H diffusion along the Σ5 (001) twist grain boundary in fcc Cu by RPBE (remark: the same calculation in r2SCAN missed its lab check) => energy barrier for interstitial hydrogen migration parallel to [310] 0.22 eV, energy barrier for interstitial hydrogen migration parallel to [1̄30] 0.22 eV